Calculated properties

r²SCAN+rVV10 gives monoclinic C₁₆H₁₈Br₂N₂Zn (#11) a 2p orbital population per N atom (occupied states) of 3.6, a centroid of the occupied N 2p PDOS (E_VBM = 0) of -4.96 eV, a 1s orbital population per H atom (occupied states) of 0.7, a centroid of the occupied H 1s PDOS (E_VBM = 0) of -5.08 eV, a 3d orbital population per Zn atom (occupied states) of 10 and a centroid of the occupied Zn 3d PDOS (E_VBM = 0) of -5.30 eV.
r²SCAN+U gives tetragonal Sr₂CrTaO₆ (#87) an average Sr Bader charge of 1.63 e, an average Cr Bader charge of 1.91 e, an average Ta Bader charge of 2.96 e and an average O Bader charge of -1.36 e.
r²SCAN+rVV10 shifted to the HSE06 gap gives monoclinic C₁₁H₁₄N₂O₂ (#15) a static refractive index n(0) of 1.63, a high-frequency dielectric constant ε∞ of 2.67, an index of refraction at 589 nm of 1.65, a static electronic birefringence of 0.149, an optical anisotropy Δn (589 nm) of 0.156 and a reciprocal dispersive power of 55.
r2SCAN predicts that ZrRh2Si2 (I4/mmm) has a V/N of 15.2 Å^3/atom.